First-principles data

With r²SCAN, we obtain for Sr₂LaRuO₆ (space group #14) an electron mass parallel to the b-axis of 0.76 m₀ and an electron effective mass along a of 0.96 m₀. Calculations on CsKSnF₆ (space group #149) with r²SCAN yield an in-plane (ab) electron effective mass of 0.71 m₀ and an electron mass parallel to the c-axis of 0.72 m₀. With r²SCAN, we obtain for Be₂As₂O₇ (space group #15) an electron effective mass along a direction 8° from [001] of 0.54 m₀, a me* at 8° from the (100) plane normal of 0.57 m₀ and an electron mass parallel to the b-axis of 0.64 m₀. Calculations on Co3Cr4(PO4)6 (space group P-1) with r2SCAN+U yield an electron effective mass along a of 1.8 m₀ and a me* at 32° from the ab-plane normal of 20 m₀. With r2SCAN+U, we obtain for Mn2OF3 (space group Pnma) an electron mass parallel to the b-axis of 1.8 m₀. Calculations on KLiPbO₂ (space group #12) with r2SCAN+rVV10 yield an electron mass parallel to the b-axis of 0.73 m₀, an electron effective mass at 11° from the a axis of 0.78 m₀ and a me* at 11° from the ab-plane normal of 2.6 m₀. Calculations on Ag₂PbMgCl₆ (space group #146) with r2SCAN+rVV10 yield an in-plane (ab) electron effective mass of 0.82 m₀ and an electron mass parallel to the c-axis of 10 m₀. Calculations on KCoZrS3 (space group Cmcm) with r²SCAN yield an electron effective mass along a of 0.39 m₀, an electron mass parallel to the b-axis of 8.0 m₀ and an electron mass parallel to the c-axis of 17 m₀. With r²SCAN, we obtain for SrBiPuO₆ (space group #163) an in-plane (ab) electron effective mass of 15 m₀. With r2SCAN+rVV10, we obtain for K2MgPu2Se6 (space group C2/m) an electron mass parallel to the b-axis of 9.1 m₀ and an electron effective mass along a of 11 m₀. With r²SCAN, we obtain for Cd₃(PO₄)₂ (cadmium(II) phosphate) (space group #14) a me* at 4° from the ab-plane normal of 0.44 m₀ and a conduction-band effective mass normal to that direction of 0.40 m₀. With r2SCAN+rVV10, we obtain for C₈H₈Cl₂CuNO₂ (space group #2) a me* at 5° from [011̄] of 2.5 m₀, an electron effective mass at 2° from the a axis of 3.0 m₀ and a me* at 15° from [11̄1̄] of 28 m₀. With r²SCAN, we obtain for NaRaSc(BO₃)₂ (space group #148) an in-plane (ab) electron effective mass of 0.83 m₀ and an electron mass parallel to the c-axis of 0.82 m₀. With r²SCAN, we obtain for Dy₄O₄Se₃ (space group #38) an electron effective mass along a of 0.080 m₀, an electron mass parallel to the b-axis of 1.8 m₀ and an electron mass parallel to the c-axis of 5.2 m₀. With r2SCAN+rVV10, we obtain for CsTl(SH)₂ (space group #87) an in-plane (ab) electron effective mass of 0.36 m₀ and an electron mass parallel to the c-axis of 0.29 m₀. Calculations on Li₄Fe₂SiO₇ (space group #2) with r2SCAN+U yield an electron effective mass at 8° from the a axis of 3.0 m₀ and a me* at 16° from [111] of 26 m₀. With r2SCAN+rVV10, we obtain for Fe2P-type barium diiodide an in-plane (ab) electron effective mass of 0.57 m₀ and an electron mass parallel to the c-axis of 0.51 m₀. With r²SCAN, we obtain for BaCr2S4 (space group Pmmn) an electron effective mass along a of 1.2 m₀, an electron mass parallel to the c-axis of 1.6 m₀ and an electron mass parallel to the b-axis of 34 m₀. With r2SCAN+rVV10, we obtain for InGaSe₃ (space group #12) a me* at 9° from [101] of 0.23 m₀ and a conduction-band effective mass normal to that direction of 0.14 m₀. With r2SCAN+rVV10, we obtain for GdTbAg2Te4 (space group Cmm2) an electron mass parallel to the c-axis of 0.48 m₀, an electron mass parallel to the b-axis of 0.59 m₀ and an electron effective mass along a of 0.71 m₀. Calculations on BaZnSnS4 (space group Fdd2) with r2SCAN+rVV10 yield an electron mass parallel to the c-axis of 0.48 m₀, an electron mass parallel to the b-axis of 0.81 m₀ and an electron effective mass along a of 0.85 m₀. Calculations on CuNiTeO6 (space group P42nm) with r2SCAN+U yield an in-plane (ab) electron effective mass of 0.95 m₀ and an electron mass parallel to the c-axis of 3.0 m₀. With r2SCAN+rVV10, we obtain for Cd(CH4N2S)2(SCN)2 (space group P-1) an electron effective mass along a direction 3° from [001] of 1.5 m₀, a me* at 30° from [11̄0] of 2.3 m₀ and a me* at 12° from [110] of 12 m₀. With r2SCAN+rVV10, we obtain for C16H17NO (space group P21) a me* at 10° from the ab-plane normal of 4.4 m₀, an electron effective mass at 10° from the a axis of 7.5 m₀ and an electron mass parallel to the b-axis of 8.1 m₀. Calculations on CrUS₄ (space group #10) with r2SCAN+rVV10 yield an electron mass parallel to the b-axis of 3.0 m₀, a me* at 5° from the (100) plane normal of 9.5 m₀ and an electron effective mass along a direction 5° from [001] of 32 m₀. Calculations on LiAl2SbO6 (space group R3) with r²SCAN yield an in-plane (ab) electron effective mass of 0.45 m₀ and an electron mass parallel to the c-axis of 0.53 m₀. Calculations on Ba5As2O2 (space group Ima2) with r2SCAN+rVV10 yield an electron effective mass along a of 0.25 m₀, an electron mass parallel to the c-axis of 0.45 m₀ and an electron mass parallel to the b-axis of 0.49 m₀. Calculations on FrIn₅S₈ (space group #12) with r²SCAN yield a me* at 15° from [101] of 0.25 m₀ and a conduction-band effective mass normal to that direction of 0.19 m₀. Calculations on InAlSe₃ (space group #12) with r2SCAN+rVV10 yield an electron effective mass along a direction 10° from [001] of 0.26 m₀, an electron mass parallel to the b-axis of 0.28 m₀ and a me* at 10° from the (100) plane normal of 0.42 m₀. Calculations on Mg2SnCl6 (space group P-31m) with r2SCAN+rVV10 yield an in-plane (ab) electron effective mass of 1.4 m₀ and an electron mass parallel to the c-axis of 0.69 m₀. With r2SCAN+rVV10, we obtain for Pb2Bi2Se2S3 (space group P-3m1) an in-plane (ab) electron effective mass of 0.17 m₀ and an electron mass parallel to the c-axis of 0.61 m₀. With r2SCAN+U, we obtain for SrCoRuO₆ (space group #149) an in-plane (ab) electron effective mass of 1.6 m₀ and an electron mass parallel to the c-axis of 41 m₀.